an isolated pair of neutral Lu atoms, lowest electronic state found, relative to the separate atoms | scalar-relativistic CCSD(T) (remark: not checked against measurements) | interaction energy ΔE_int at 1.1 Å: 154.2 eV | interaction energy ΔE_int at 1.2 Å: 97.49 eV | interaction energy ΔE_int at 1.3 Å: 62.64 eV | interaction energy ΔE_int at 1.4 Å: 40.81 eV | interaction energy ΔE_int at 1.5 Å: 26.96 eV | interaction energy ΔE_int at 1.6 Å: 18.06 eV
single gas-phase pair of neutral Tc and Re atoms, pair energy minus the sum of the isolated-atom energies, lowest state found | scalar-relativistic ωB97M-V (remark: not checked against measurements; lacks spin-orbit coupling, which matters here) | interaction energy ΔE_int at 1.1 Å: 132.8 eV | interaction energy ΔE_int at 1.2 Å: 78.51 eV | interaction energy ΔE_int at 1.3 Å: 45.14 eV | interaction energy ΔE_int at 1.4 Å: 24.86 eV | interaction energy ΔE_int at 1.5 Å: 12.77 eV | interaction energy ΔE_int at 1.6 Å: 5.692 eV
single gas-phase pair of neutral Lu and Re atoms, pair energy minus the sum of the isolated-atom energies, lowest state found | scalar-relativistic MP2 (remark: not checked against measurements) | interaction energy ΔE_int at 0.4 Å: 10123.6 eV | interaction energy ΔE_int at 0.8 Å: 757.9 eV | interaction energy ΔE_int at 0.9 Å: 436.2 eV | interaction energy ΔE_int at 1 Å: 255.7 eV
single gas-phase pair of neutral Hf and Hg atoms, pair energy minus the sum of the isolated-atom energies, lowest state found | scalar-relativistic LDA (remark: not checked against measurements; lacks spin-orbit coupling, which matters here) | interaction energy ΔE_int at 1.8 Å: 9.781 eV | interaction energy ΔE_int at 2 Å: 3.633 eV | interaction energy ΔE_int at 2.2 Å: 0.864 eV | interaction energy ΔE_int at 2.4 Å: -0.304 eV | interaction energy ΔE_int at 2.6 Å: -0.714 eV | interaction energy ΔE_int at 2.8 Å: -0.777 eV
single gas-phase pair of neutral Os and Ir atoms, pair energy minus the sum of the isolated-atom energies, lowest state found | scalar-relativistic Hartree-Fock (remark: not checked against measurements; lacks spin-orbit coupling, which matters here) | interaction energy ΔE_int at 1.8 Å: 6.721 eV | interaction energy ΔE_int at 2 Å: 2.188 eV
single gas-phase pair of neutral Ta and Pb atoms, pair energy minus the sum of the isolated-atom energies, lowest state found | scalar-relativistic PBE0 (remark: not checked against measurements) | interaction energy ΔE_int at 0.45 Å: 7876.2 eV | interaction energy ΔE_int at 0.5 Å: 5490.0 eV | interaction energy ΔE_int at 0.6 Å: 2821.5 eV | interaction energy ΔE_int at 0.7 Å: 1567.5 eV | interaction energy ΔE_int at 0.8 Å: 911.0 eV | interaction energy ΔE_int at 0.9 Å: 549.3 eV